Computed values

- SiCl4 adsorbed on Si-terminated PtSi(011) (axes b < a < c) precovered with 5.1 F per nm², 1.58 nm² cell: optB88-vdW//rev-vdW-DF2 (remark: the same calculation in rev-vdW-DF2 missed its lab check on clean surfaces) adsorption energy E_ads (negative = bound) -0.51 eV, change in adsorbate binding energy from the clean surface (positive = weakened, negative = strengthened) 0.00 eV
- SiH(NMe2)3 adsorbed on hydroxylated monoclinic HfO2(001), with 7.6 bridging OH per nm², associative (non-dissociative) adsorption at 0.95 nm⁻²: rev-vdW-DF2//r2SCAN+rVV10 (remark: not checked against measurements) adsorption energy (negative if bound) -0.92 eV
- NbBr₅ adsorbed on the Si-terminated (101̄2) face of NbSi₂ after preadsorption of 6.5 CH₃ species per nm², supercell area of 1.53 nm²: RPBE//rev-vdW-DF2 (remark: the same calculation in rev-vdW-DF2 missed its lab check on clean surfaces; the surface itself rearranges; includes a transfer of charge that depends on the cell, and is probably overstated; it may split as it lands; may include a further rebuilding of the surface) adsorption energy E_ads (negative = bound) -0.07 eV
- CH₃OH on the (111) surface of iridium precovered with 2.9 CH₂CHCH₂ species per nm², supercell area of 1.03 nm²: rev-vdW-DF2 (remark: this method missed its lab check on clean surfaces) adsorption energy E_ads (negative = bound) -0.51 eV
- W(NtBu)2(NMe2)2 adsorbed on Ge(100)-(2×1), with one H on each dimer atom, associative (non-dissociative) adsorption at 0.39 nm⁻²: HSE06-D3//r2SCAN+rVV10 (remark: not checked against measurements) adsorption energy (negative if bound) -0.93 eV
- AlH2(N(CH3)2) adsorbed on Al-terminated D023-ZrAl3(110): optB88-vdW//rev-vdW-DF2 (remark: the same calculation in rev-vdW-DF2 missed its lab check) adsorption energy E_ads (negative = bound) -2.48 eV, reaction energy to form it from solid aluminum and gaseous CH₄, NH₃ and H₂ -0.32 eV
- Ru(CH2CHCHCH2)(PhEt) adsorbed on Ru(10-15) precovered with 5.9 NH per nm², 1.69 nm² cell, PhEt: ethylbenzene: r2SCAN+rVV10//rev-vdW-DF2 (remark: the same calculation in rev-vdW-DF2 missed its lab check on clean surfaces; the layer rearranges into a higher form than its reference, and a lower one may exist; the search may have missed a lower arrangement of the layer) adsorption energy E_ads (negative = bound) -3.21 eV, change in adsorbate binding energy from the clean surface (positive = weakened, negative = strengthened) 1.86 eV
- CH3 adsorbed on Si-terminated CoSi2(111) precovered with 2.7 Me-amd per nm², 1.49 nm² cell, Me-amd: N,N'-dimethylacetamidinate: RPBE//rev-vdW-DF2 (remark: the same calculation in rev-vdW-DF2 missed its lab check on clean surfaces; the layer has a lower arrangement that the search missed) adsorption energy E_ads (negative = bound) -1.88 eV
- Pt(MeCp)Me3 adsorbed on fluorinated bixbyite Y2O3(111), with 3.1 bridging F per nm², coverage 0.52 per nm², intact: rev-vdW-DF2//r2SCAN+rVV10 (remark: not checked against measurements) adsorption energy (negative if bound) -0.99 eV
- CoCp(CO)2 adsorbed on Co/Si-terminated CoSi(100) precovered with 2.6 N(CH3)2 per nm², supercell area of 1.56 nm²: r2SCAN+rVV10//rev-vdW-DF2 (remark: the same calculation in rev-vdW-DF2 missed its lab check on clean surfaces; the energy of spin polarization is rev-vdW-DF2's; an adsorbed state may be short-lived; the slab's lower magnetic state isn't used) adsorption energy E_ads (negative = bound) -2.13 eV, change in adsorbate binding energy from the clean surface (positive = weakened, negative = strengthened) 0.37 eV
- EtNH2 adsorbed on bare monoclinic ZrO2(-111), associative (non-dissociative) adsorption at 0.75 nm⁻²: r2SCAN+rVV10 adsorption energy (negative if bound) -1.57 eV
- SiH2I2 adsorbed on Ni-terminated δ-Ni2Si(100) (axes b < a < c) precovered with 5.7 I per nm², 1.05 nm² cell: optB88-vdW//rev-vdW-DF2 (remark: the same calculation in rev-vdW-DF2 missed its lab check on clean surfaces; an adsorbed state may be short-lived) adsorption energy E_ads (negative = bound) -1.06 eV
- CH₃CH(CH₃)OH on the (110) surface of molybdenum precovered with 2.7 CH₂CHCH₂ species per nm², supercell area of 1.12 nm²: rev-vdW-DF2 (remark: this method missed its lab check on clean surfaces) adsorption energy E_ads (negative = bound) -0.72 eV, change in adsorbate binding energy from the clean surface (positive = weakened, negative = strengthened) 0.31 eV
- atomically adsorbed bromine on O-covered Mo₃Si(110) (Si-terminated, initial O coverage 11.8 per nm²), supercell area of 1.35 nm²: optB88-vdW//rev-vdW-DF2 (remark: the same calculation in rev-vdW-DF2 missed its lab check on clean surfaces; the surface itself rearranges; the layer has a lower arrangement that the search missed) adsorption energy E_ads (negative = bound) -2.84 eV
- AsH₃ on hydroxylated wz-ZnO(0001) with 5.6 nm⁻² bridging OH, associative (non-dissociative) adsorption at 0.92 nm⁻²: RPBE-D3//r2SCAN+rVV10 (remark: not checked against measurements; the slab has an unscreened polarization field) adsorption energy (negative if bound) -0.43 eV
- Zr(NMe2)4 adsorbed on hydroxylated β-Ga2O3(010), with 5.8 terminal OH and 5.8 bridging OH per nm², associative (non-dissociative) adsorption at 0.73 nm⁻²: RPBE-D3//r2SCAN+rVV10 (remark: not checked against measurements; at best metastable, as a reacted form is lower in r2SCAN+rVV10) adsorption energy (negative if bound) -1.55 eV
- Ru(EtCp)2 adsorbed on bare MgO(100), coverage 0.71 per nm², intact: HSE06-D3//r2SCAN+rVV10 (remark: not checked against measurements) adsorption energy (negative if bound) -1.25 eV
- Al(C2H5)2(EtCp) adsorbed on Al-terminated NiAl(100): r2SCAN+rVV10//rev-vdW-DF2 (remark: the same calculation in rev-vdW-DF2 missed its lab check; an adsorbate's ring lies on the surface, and has nearly left its metal; some starts fell apart, so it may be short-lived) adsorption energy E_ads (negative = bound) -3.04 eV, ΔE_f (vs. Al(s), CH₄(g), H₂(g)) 7.90 eV
- Ni(iPr-amd)2 adsorbed on Ni/Si-terminated NiSi(111) precovered with 3.9 CH3 per nm², 1.54 nm² cell, iPr-amd: N,N'-diisopropylacetamidinate: rev-vdW-DF2 (remark: this method missed its lab check on clean surfaces; an adsorbed state may be short-lived) adsorption energy E_ads (negative = bound) -1.08 eV
- (CH₃)₂NNH₂ on the hfac-covered Rh(111) surface (1.3 hfac nm⁻²), 1.57 nm² cell, hfac: hexafluoroacetylacetonate: r2SCAN+rVV10//rev-vdW-DF2 (remark: the same calculation in rev-vdW-DF2 missed its lab check on clean surfaces; the slab's lower magnetic state isn't used) adsorption energy E_ads (negative = bound) -2.46 eV
- AlH(CH₃)₂ on θ-CuAl₂(001), Al-terminated, precovered with hfac at 2.2 nm⁻², 1.83 nm² cell, hfac: hexafluoroacetylacetonate: optB88-vdW//rev-vdW-DF2 (remark: the same calculation in rev-vdW-DF2 missed its lab check on clean surfaces; the layer rearranges into a lower form than its reference; the search may have missed a lower arrangement of the layer) adsorption energy E_ads (negative = bound) -1.55 eV
- SiH3CH3 adsorbed on Si-terminated IrSi(011) (axes b < a < c) precovered with 2.5 CH2CHCH2 per nm², 1.57 nm² cell: rev-vdW-DF2 (remark: this method missed its lab check on clean surfaces) adsorption energy E_ads (negative = bound) -0.30 eV
- Si₂Cl₆ over fluorinated rutile TiO₂(110) bearing F at 5.2 nm⁻² in terminal and 5.2 nm⁻² in bridging sites, associative (non-dissociative) adsorption at 0.87 nm⁻²: HSE06-D3//r2SCAN+rVV10 (remark: not checked against measurements; depends on the slab's thickness; the surface is metastable, as it has a lower form; at best metastable, as a reacted form is lower in r2SCAN+rVV10) adsorption energy (negative if bound) -0.74 eV
- Pt(MeCp)Me3 adsorbed on bare In0.5Ga0.5As(110), associative (non-dissociative) adsorption at 0.69 nm⁻²: rev-vdW-DF2//r2SCAN+rVV10 (remark: the same calculation in r2SCAN+rVV10 missed its lab check; partly dissociated, with a bond stretched by over 18%; the alloy is an ordered stand-in) adsorption energy (negative if bound) -0.82 eV
- SiH₂I₂ adsorbed on a bare AlN(101̄0) slab, associative (non-dissociative) adsorption at 1.08 nm⁻²: HSE06-D3//r2SCAN+rVV10 (remark: not checked against measurements; at best metastable, as a reacted form is lower in r2SCAN+rVV10) adsorption energy (negative if bound) -3.77 eV
- WCl₅ adsorbed on a bare GaAs(110) slab, associative (non-dissociative) adsorption at 0.74 nm⁻²: RPBE-D3//r2SCAN+rVV10 (remark: the same calculation in r2SCAN+rVV10 missed its lab check) adsorption energy (negative if bound) -1.65 eV
- bis(cyclopentadienyl)magnesium adsorbed on a bare Cu(100) slab, associative (non-dissociative) adsorption at 0.99 nm⁻²: vdW-DF2 (remark: the same calculation in r2SCAN+rVV10 missed its lab check; at best metastable, as a reacted form is lower in r2SCAN+rVV10) adsorption energy (negative if bound) -0.54 eV
- Zr(NMe2)4 adsorbed on Si(100)-(2×1), with one NH2 and one H on each dimer, and every NH2 on the same side of the row, associative (non-dissociative) adsorption at 0.85 nm⁻²: rev-vdW-DF2//r2SCAN+rVV10 (remark: not checked against measurements) adsorption energy (negative if bound) -0.86 eV
- acetic acid adsorbed on GaN(10-10), with one OH on each top Ga and one H on each top N, associative (non-dissociative) adsorption at 1.01 nm⁻²: RPBE-D3//r2SCAN+rVV10 (remark: not checked against measurements) adsorption energy (negative if bound) -0.80 eV
- SiH₃CH₃ adsorbed on silicon-terminated RhSi(011) with the MnP structure (lattice axes b < a < c) and a precoverage of 12.6 Si per nm², supercell area of 1.58 nm²: RPBE//rev-vdW-DF2 (remark: the same calculation in rev-vdW-DF2 missed its lab check on clean surfaces; the search may have missed a lower arrangement of the layer) adsorption energy E_ads (negative = bound) 0.17 eV
- MgCp2 adsorbed on bare InP(110), associative (non-dissociative) adsorption at 0.68 nm⁻²: RPBE-D3//r2SCAN+rVV10 (remark: the same calculation in r2SCAN+rVV10 missed its lab check; partly dissociated, with a bond stretched by over 18%) adsorption energy (negative if bound) -1.09 eV
- CH2CHCCH adsorbed on Al-terminated Ni2Al3(10-11): RPBE//rev-vdW-DF2 (remark: the same calculation in rev-vdW-DF2 missed its lab check) adsorption energy E_ads (negative = bound) -2.66 eV, formation energy w.r.t. CH₄(g) + H₂(g) 4.46 eV